Computed values

| Formula | Case | Functional | Remark | Rh 3d5/2 core-level binding energy (CLBE, Fermi-level reference, aligned to one measured peak) [eV] | EB(Rh 3d5/2) − EB(substrate Rh 3d5/2) [eV] |
|---|---|---|---|---|---|
| clean (111) surface of rhodium | surface Rh atom (bonded to 9 Rh, and to C of the adsorbate; 0.1 Å above the adsorbate-free surface's top heavy atom; one of 3 alike) beside the adsorbed product of the step NMe2* → NMe* + CH3* (earlier: NMe2 is adsorbed alone), 1.01 nm⁻² coverage | RPBE ΔSCF on r2SCAN+rVV10 geometries | its lab check passed, but had no case like this; the product may have lower forms | 306.95 | -0.27 |